When H on O's site (1.9 Å into the orthorhombic Hf0.5Zr0.5O2 from the electrode's outer plane that the polarization points towards; nearest its centre are H at 0.0 Å, Hf at 2.0 Å and Ti at 2.0 Å) in a stack of TiN(111)/Hf$_{0.5}$Zr$_{0.5}$O$_{2}$ (orthorhombic)/TiN(111) + 5.6 O/nm² is calculated with PBEsol on r2SCAN geometries (remark: atoms' shifts narrowly missed their lab check; one small model of the interface; the oxide has a head-to-head domain wall), the defect-induced initial-state Hf 4f core-level shift for one atom 2.0 Å from the defect center is -0.54 eV, the defect-induced initial-state Ti 2p core-level shift for one atom 2.0 Å from the defect center is -0.17 eV, the defect-induced initial-state Hf 4f core-level shift for one atom 2.1 Å from the defect center is -0.51 eV, the defect-induced initial-state O 1s core-level shift for one atom 2.4 Å from the defect center is -0.13 eV, the defect-induced initial-state O 1s core-level shift for one atom 2.5 Å from the defect center is -0.04 eV and the defect-induced initial-state O 1s core-level shift for one atom 2.6 Å from the defect center is -0.02 eV.
When an O vacancy (charge +1; spin moment 1 μB; 4.8 Å into the amorphous HfO2 from the SiO2/HfO2 interface nearest the channel's upper face; nearest its centre are Hf at 2.0 Å, Hf at 2.2 Å and O at 2.3 Å) in a stack of HfO$_{2}$/SiO$_{2}$ (IL)/Si(110) is calculated with PBEsol on HSE06 geometries (remark: atoms' shifts narrowly missed their lab check; one small model of the interface), the defect-induced initial-state Hf 4f core-level shift for one atom 2.0 Å from the defect center is 0.06 eV, the defect-induced initial-state Hf 4f core-level shift for one atom 2.2 Å from the defect center is 0.18 eV, the defect-induced initial-state O 1s core-level shift for one atom 2.3 Å from the defect center is 0.49 eV, the defect-induced initial-state Hf 4f core-level shift for one atom 2.7 Å from the defect center is 0.06 eV, the defect-induced initial-state O 1s core-level shift for one atom 2.7 Å from the defect center is 0.62 eV and the initial-state O 1s BE shift due to the defect for the atom with the 3rd highest of 3 distinct values 2.8 Å from its center is 0.09 eV.